Calculated properties

HSE06 on r²SCAN geometries run on InGaZnO4 (amorphous), O atom (bonded to 1 Ga and 3 Zn; 2.84 Å from the defect) at interstitial H (charge -1; as H on metal; nearest metals Ga at 1.6 Å, Zn at 1.8 Å, Zn at 2.9 Å, Zn at 3.2 Å and Zn at 3.3 Å) (remark: such values missed their lab check; a learned potential made the glass; the structure isn't a minimum in HSE06; usually not the lowest form at this charge) finished: ¹⁷O quadrupolar coupling constant C_Q = -3.41 MHz